Calculations on a 2D sheet of ZrF$_4$ with HSEsol yield an electron affinity (EA) of 3.65 eV.

Calculations on the (010) surface of MgZnS$_2$ (Pmc2$_1$) (20.3 Å film) with HSE06 yield an electron affinity (EA) of 2.95 eV.

With r2SCAN+D4, we obtain for the (11-20) surface of BeHgS2 (R3m) (7.5 Å film) an electron affinity (EA) of 4.14 eV.

Calculations on the (010) surface of YScTe$_3$ (P2$_1$/m) (8.4 Å film) with PBEsol yield an electron affinity (EA) of 4.72 eV.

Calculations on the (100) surface of SrAl$_2$Te$_4$ (I422) (12.3 Å film) with TASK yield an electron affinity (EA) of 2.74 eV.

With N12, we obtain for the (001) surface of Ca$_2$NF (Fd$\bar{3}$m) (12.3 Å film) an electron affinity (EA) of 1.29 eV.

Calculations on neutral antisite Se on the Te sublattice (next to 2 Mo and 1 W) in a sheet of WMo$_2$Se$_3$Te$_3$ (27-atom cell) with r2SCAN (remark: doubtful) yield an electron affinity (EA) of 3.80 eV.

With HSE12s, we obtain for the (110) surface of HgZnTe2 (I-42d) (8.9 Å film) an electron affinity (EA) of 3.67 eV.

With TPSS, we obtain for the (100) surface of In$_2$AlPAs$_2$ (I$\bar{4}$m2) (6.2 Å film) an electron affinity (EA) of 4.62 eV.

Calculations on the (110) surface of Ga$_2$AsSb (I$\bar{4}$2d) (8.4 Å film) with PBEsol yield an electron affinity (EA) of 4.02 eV.

Calculations on the (100) surface of CdSe (Pmmn) (8.6 Å film) with LDA yield an electron affinity (EA) of 4.73 eV. Experiment gives CdSe (P63mc) an electron affinity of 4.95 eV (approximate value).

With LDA, we obtain for a 2D sheet of InSb$_3$STe$_5$ (Cm) (3 layers) (remark: doubtful) an electron affinity (EA) of 5.13 eV.

Calculations on the (11$\bar{2}$0) surface of HgIn$_4$P$_4$S (R3m) (8.3 Å film) with revTPSS yield an electron affinity (EA) of 3.95 eV.

Calculations on the (001) surface of VAlF5 (Immm) (11.3 Å film) with HSE06 yield an electron affinity (EA) of 3.86 eV.

With MS-B86bl, we obtain for a 2D sheet of Sb$_6$S$_4$Te$_5$ (C2/m) (1 layer) an electron affinity (EA) of 4.52 eV.

Calculations on the (11-20) surface of KZnP (P-6m2) (12.1 Å film) with HSE06 yield an electron affinity (EA) of 2.09 eV.

Calculations on the (010) surface of Zn$_5$S$_2$SeTe$_2$ (Cm) (4.0 Å film) with HSE12 yield an electron affinity (EA) of 2.67 eV.

With HSE06, we obtain for the (010) surface of Bi$_3$InS$_6$ (P2$_1$/m) (6.0 Å film) an electron affinity (EA) of 4.16 eV.

Calculations on the (010) surface of LaCuO$_3$ (Pbcm) (19.0 Å film) with r2SCAN+D3(BJ) yield an electron affinity (EA) of 4.05 eV.

Calculations on a (11-20) slab of rubidium potassium copper antimonide RbK4CuSb2 (R-3m) (11.8 Å thick film) with LDA yield an electron affinity (EA) of 1.80 eV.

Calculations on the (010) surface of Zr$_2$NiS$_4$ (Cm) (5.5 Å film) with HSE06 yield an electron affinity (EA) of 4.26 eV.

With HSE06+D3, we obtain for a 2D sheet of ZrTeSe$_4$ (C2/m) (1 layer) an electron affinity (EA) of 4.51 eV.

With BEEF-vdW, we obtain for the (010) surface of CsZnInP$_2$ (C2/m) (6.2 Å film) an electron affinity (EA) of 3.73 eV.

Calculations on the (001) surface of MgRuO$_4$ (P2/c) (5.0 Å film) with r2SCAN yield an electron affinity (EA) of 5.76 eV.

With r2SCAN, we obtain for the (001) surface of BaTiO$_3$ (P2$_1$/m) (18.9 Å film) an electron affinity (EA) of 1.19 eV. Experimentally, BaTiO3 (P4mm) has an electron affinity of 3.82 eV.

With r2SCAN, we obtain for the (001) surface of TiMnO$_4$ (P2/c) (7.3 Å film) (remark: not the ground state) an electron affinity (EA) of 5.99 eV.

Calculations on the (11$\bar{2}$0) surface of Y$_2$LuScO$_6$ (P$\bar{6}$m2) (5.4 Å film) with HSEsol+SOC yield an electron affinity (EA) of 1.47 eV.

Calculations on the (100) surface of La$_5$P$_4$As (Immm) (8.5 Å film) with r2SCAN+SOC yield an electron affinity (EA) of 3.01 eV.

With BEEF-vdW, we obtain for the (100) surface of Pb$_3$SnSe$_4$ (I4/mmm) (9.1 Å film) an electron affinity (EA) of 3.90 eV.

With r2SCAN+D3(BJ), we obtain for a 2D sheet of CuF$_3$ (C2/m) (1 layer) an electron affinity (EA) of 8.40 eV.

With LDA, we obtain for the (100) surface of YInGaN$_3$ (P2$_1$) (10.6 Å film) an electron affinity (EA) of 4.75 eV.

Calculations on the (110) surface of post-perovskite MgGeO3 (Cmcm) (5.4 Å film) with r2SCAN yield an electron affinity (EA) of 3.41 eV.